Simulation summary

transition-state theory on r2SCAN on r2SCAN+rVV10 geometries gives one Kr atom in amorphous GeS2 (remark: not checked against measurements; a learned potential made the glass; uncertain by an order of magnitude or more; a real film may be far more permeable; in some cells what the saddle joins is unconfirmed, or the barrier is only a lower bound for its path) a median log10 gas permeability over 5 cells (mol·m⁻¹·s⁻¹·Pa⁻¹, dilute limit, 25 °C) of -30.4, a median log10 gas permeability over 5 cells (mol·m⁻¹·s⁻¹·Pa⁻¹, dilute limit, 200 °C) of -24.4 and a median log10 gas permeability over 5 cells (mol·m⁻¹·s⁻¹·Pa⁻¹, dilute limit, 400 °C) of -21.4.